Calculated properties

Formula	Symmetry	Functional	Magnetic moment per atom [Bohr magnetons per atom]
BaPrAlO$_{4}$	I4mm	SCAN+rVV10	0.29